Compound  Space group  System  Method  Remark  Result  expt.
orthorhombic Ge₃SeTe₂  Pmmn, no. 59  -2.4% uniaxial strain along [100]  HSE06  -  theoretical smallest direct gap 0.637 eV  -
tetragonal ordered Mg₀.₅Cd₀.₅CoNiIn  P4̄m2, no. 115  at 2 GPa  PBEsol  -  lattice constant a 4.288 Å; lattice constant c 6.122 Å; density 8.876 g/cm³; mean distance to the nearest neighbour 2.627 Å; shortest distance from Ni to its first shell of neighbours 2.619 Å; longest distance from Ni to its first shell of neighbours 2.649 Å  -
BaRu2SiP  I4mm  -  PBEsol  -  density of states within about 0.2 eV of the Fermi level 0.401 states/eV per atom  -
orthorhombic TaNi₃AlGa  Pmm2, no. 25  -  PBEsol  -  volume 12.4 Å³/atom  -
CoPdAu2Sn4  C2/m  -2.4% biaxial strain in the (100) plane, other dimensions held  PBEsol  -  density of states within about 0.2 eV of the Fermi level 0.489 states/eV per atom; energy relative to the unstrained cell 19.32 meV/atom; mean in-plane stress, positive in tension -6.859 GPa  -
Co3Ge2S2  R-3m  -  PET-OMat-S (machine-learned potential)  -  volume 13.9 Å³/atom  -
hexagonal La₂AuHgSi₂  P6̄m2, no. 187  -  r2SCAN  -  density 8.362 g/cm³; mean distance to the nearest neighbour 2.777 Å; lattice constant a 4.374 Å; lattice constant c 8.769 Å; mean distance from the Hg site to its 3 nearest neighbours 2.525 Å  -
tetragonal ordered PbGe₀.₅Si₀.₅P₂  I4̄, no. 82  on the lattice of Hg2GeSiP4  optB88-vdW  -  theoretical band gap 0.00 eV  -
Rb2WClI2Br3  Fmm2  -0.5% uniaxial strain along [100]  HSE06  doubtful  theoretical band gap 0.24 eV  -
orthorhombic Ir₂InB  Cmcm, no. 63  +1% uniaxial strain along [010]  r2SCAN  -  energy relative to the unstrained cell 1.112 meV/atom; uniaxial stress, positive in tension 2.613 GPa  -
tetragonal ordered Mg₀.₅Cd₀.₂₅Hg₀.₂₅Te  I4̄, no. 82  -1.5% biaxial strain in the (001) plane  GLLB-SC  -  hole mass (harmonic mean over directions) 0.347 m_e  -
hexagonal Ta₂IrAl₃  P6₃/mmc, no. 194  -  rSCAN  doubtful: it includes the strain energy of another functional's geometry  formation energy -0.65 eV/atom  -
hexagonal RbPbAs  P6₃mc, no. 186  -  PET-MAD-S 1.6+D3(BJ) (machine-learned potential)  -  bulk modulus 25 GPa  -
K2Cu2CrTe4  C2/m  -  HSE06  doubtful: it includes the strain energy of another functional's geometry  formation energy -0.64 eV/atom  -
A15 tungsten  -  -1.5% uniaxial strain along [110], other dimensions held  spline MEAM (force field)  -  energy relative to the unstrained cell 5.673 meV/atom; uniaxial stress, positive in tension -7.671 GPa  -
tetragonal PuO₂ (plutonium dioxide)  I4₁/amd, no. 141  -  PBEsol+SOC  -  largest spin moment on one atom 3.807 μB; largest orbital moment on one atom, in size 2.398 μB  -
tetragonal BaAgAl₃  I4mm, no. 107  -  PBEsol  -  formation energy -0.27 eV/atom  -
UCo2Ge2  I4/mmm  +2.4% biaxial strain in the (001) plane, other dimensions held  PBEsol+SOC  doubtful: the cells may be in different spin or electronic states, so their differences needn't come from the stated change  magnetic moment 0.30 μB/atom  -
NbVN2  Pmm2  +1.5% uniaxial strain along [010]  r2SCAN  -  density of states within about 0.2 eV of the Fermi level 0.109 states/eV per atom; energy relative to the unstrained cell 3.552 meV/atom; uniaxial stress, positive in tension 7.857 GPa  -
tetragonal CuNi₅Zn₂  I4/mmm, no. 139  on the lattice of CuNi5Al2  r2SCAN  -  magnetic moment 0.23 μB/atom  -
AlB2-type yttrium disilicide  -  +1.12% shear strain between [1-100] and [11-20]  r2SCAN  -  density of states within about 0.2 eV of the Fermi level 0.552 states/eV per atom; mean Fermi velocity 7.364 10⁵ m/s  -
rhombohedral GeCl₃  R3̄, no. 148  at 1 GPa  PBEsol0  -  theoretical smallest direct gap 5.613 eV; median energy of the optical transitions 10.88 eV  -
brookite titanium dioxide  Pbca, no. 61  +0.75% uniaxial strain along [100]  r2SCAN  -  hole mass (harmonic mean over directions) 1.533 m_e; energy relative to the unstrained cell 0.336 meV/atom; uniaxial stress, positive in tension 1.517 GPa  unstrained TiO2 (anatase, I41/amd): hole mass 0.8 m_e
BeZnSi2As4  P1  -  MACE-MPA-0 (machine-learned potential)  -  volume 20.9 Å³/atom  -
hexagonal YPt₂Si  P6₃/mmc, no. 194  -  optB88-vdW  -  theoretical band gap 0.00 eV  -
tetragonal ordered In₀.₇₅Ga₀.₂₅Sb  I4̄2m, no. 121  -2% uniaxial strain along [110]  MS1  -  energy relative to the unstrained cell 2.894 meV/atom; uniaxial stress, positive in tension -1.235 GPa  -
trigonal HgAsN  P3m1, no. 156  -  PBEsol  -  density of states within about 0.2 eV of the Fermi level 0.212 states/eV per atom; mean Fermi velocity 3.875 10⁵ m/s  -
monoclinic ZnN₆  C2, no. 5  +2.4% biaxial strain in the (010) plane  PBEsol  -  hole mass (harmonic mean over directions) 1.865 m_e; energy relative to the unstrained cell 0.922 meV/atom; mean in-plane stress, positive in tension 0.656 GPa  -
RbKSc2S4  P-6m2  -  PET-MAD-S 1.6+D3(BJ) (machine-learned potential)  -  lowest optical phonon at the zone centre (negative if imaginary) 62.69 cm⁻¹  -
monoclinic HfZrTiTe₆  Cm, no. 8  -  r2SCAN+D3(BJ)  -  density 6.763 g/cm³; mean distance to the nearest neighbour 2.827 Å; lattice constant a 15.02 Å; lattice constant b 3.907 Å; lattice constant c 9.517 Å; β of the conventional cell 107.8 °  -
monoclinic Al₄SiO₈  C2/m, no. 12  -  rigid-ion Morse (force field)  -  volume 9.2 Å³/atom  -
orthorhombic HfVNb₂N₂  Amm2, no. 38  -  MACE-MPA-0 (machine-learned potential)  -  lowest optical phonon at the zone centre (negative if imaginary) -30.65 cm⁻¹  -